{"compound": "Hf₂Mo", "space_group": "No. 12", "method": "PET-OMat-S (machine-learned potential)", "volume [Å³/atom]": 19.8}
{"compound": "HgCdTeSe", "space_group": "P4/mmm", "method": "PET-OMat-S (machine-learned potential)", "elastic constant C44 [GPa]": 17.82, "Poisson's ratio (Hill average)": 0.318, "longitudinal speed of sound in a polycrystal [km/s]": 3.148, "transverse speed of sound in a polycrystal [km/s]": 1.626, "elastic Debye temperature [K]": 181.5}
{"compound": "layered lithium niobite", "method": "r²SCAN", "calculated band gap [eV]": 1.84}
{"compound": "epsilon-molybdenum trioxide", "method": "rev-vdW-DF2", "median energy of the optical transitions [eV]": 5.179}
{"compound": "CdSbTe₂Cl", "space_group": "No. 12", "method": "r²SCAN", "hole mass (harmonic mean over directions) [m_e]": 0.633, "shear modulus (Hill average) [GPa]": 12.52, "Young's modulus (Hill average) [GPa]": 32.08, "Poisson's ratio (Hill average)": 0.282, "longitudinal speed of sound in a polycrystal [km/s]": 2.750}
{"compound": "LiFeBr₂I₂", "space_group": "No. 5", "system": "+1.5% biaxial strain in (001), no Poisson relaxation", "method": "PBEsol", "net moment [μB/atom]": 0.00}
{"compound": "C₅H₈F₄N₂O", "space_group": "No. 15", "system": "under an applied pressure of 1.5 GPa", "method": "DD-RSH-CAM", "calculated smallest direct gap [eV]": 9.872}
{"compound": "C₁₀H₁₀Au₂Cl₂N₂S₂", "space_group": "No. 2", "method": "LDA", "remark": "doubtful: it includes the strain energy of another functional's geometry", "energy of formation [eV/atom]": -0.04}
{"compound": "B₄P₃As", "space_group": "No. 38", "method": "SevenNet-l3i5 (machine-learned potential)", "volume [Å³/atom]": 12.3}
{"compound": "TiCo8", "space_group": "I4/mmm", "system": "-2.4% uniaxial strain along [001]", "method": "PET-OMat-S (machine-learned potential)", "volume [Å³/atom]": 11.2}
{"compound": "AlInTa2O8", "space_group": "Cm", "method": "PET-OMat-S (machine-learned potential)", "volume [Å³/atom]": 13.4}
{"compound": "BaCu2O2", "space_group": "I41/amd", "method": "PBEsol", "hole mass (harmonic mean over directions) [m_e]": 0.846}